{"formula": "Cl-terminated Si(100)-(2×1) (initially one Cl per dimer atom) with 3.4 Cl atoms per nm² replaced by F", "case": "recoil ejection of F from the surface, F atom 0.42 Å below the topmost atom, with 1 F-Si bond to the surface, recoil along the outward surface normal, 1.18 nm² cell, 0 K", "xc": "r²SCAN", "remark": "Bader's method divides the host's own bonds unreliably", "average QTAIM charge of the Si atoms directly bonded to it before the impulse [e]": 0.83}